Sc5PBi2As2 (Imm2) by PET-OMat-S (machine-learned potential) => modulus of rigidity (Hill average) 38.76 GPa, Young's modulus E in the Hill approximation 98.78 GPa, highest Γ-point phonon frequency of the simulation cell 291.7 cm⁻¹, ΔH_mix relative to Sc₅PBi₄ (Immm) and Sc₅PAs₄ (Immm) 48.44 meV atom⁻¹, Poisson's ratio ν_H in the Hill approximation 0.274, longitudinal wave velocity of the polycrystalline aggregate 4.570 km/s
cubic HfFe₄Pd (F4̄3m, #216), neutral Hf-on-Pd antisite, 24-atom supercell by PBEsol => near-Fermi-level density of states (DOS, window half-width ≈ 0.4 eV) 1.002 states/eV per atom, electron spin polarization in an energy window around E_F -17.08 %, cell spin magnetic moment 26.71 μ_B, largest local magnetic moment (spin contribution) 1.876 μ_B
hexagonal SrAs (P6̄m2, #187) by LDA (remark: doubtful) => near-Fermi-level density of states (DOS, window half-width ≈ 0.2 eV) 0.071 states/eV per atom
rhombohedral Y₈BiTe₄Se₃ (R3̄m, #166), Br dopant on a Se site, 1 in every 6 substituted by PBEsol => near-Fermi-level density of states (DOS, window half-width ≈ 0.4 eV) 0.470 states/eV per atom
Cs2GeBr6 (Fm-3m), (110) surface, 11.3 Å film by PBEsol => γ_surf 0.10 J m-2
cubic GdPd₂In (Fm3̄m, #225), (110) surface plane, 4.8 Å thick layer by PBEsol+SOC (remark: doubtful) => near-Fermi-level density of states (DOS, window half-width ≈ 0.2 eV) 1.179 states/eV per atom
rhombohedral BaPdAg₂Ga₄ (R3̄m, #166) by r²SCAN => near-Fermi-level density of states (DOS, window half-width ≈ 0.4 eV) 0.383 states/eV per atom
tetragonal Ta₃Ge₂ (P4/mbm, #127), (100) surface plane, 10.2 Å thick layer by PBEsol => work function Φ 4.48 eV
La4Ir2Rh (C2/m), (110) surface, 12.2 Å film by r²SCAN+D3(BJ) => near-Fermi-level density of states (DOS, window half-width ≈ 0.2 eV) 0.667 states/eV per atom
delta′-Ti₂N (I4₁/amd, #141), Ge dopant on a Ti site, 1 in every 20 substituted by r²SCAN+D3(BJ) => energy of substitution 3.82 eV
tetragonal Ti₂MnFe (P4/mmm, #123), (110) surface plane, 4.1 Å thick layer by PBEsol => work function Φ 4.27 eV
CaNiCuSi2 (I-4m2) by r²SCAN+rVV10 => near-Fermi-level density of states (DOS, window half-width ≈ 0.4 eV) 0.456 states/eV per atom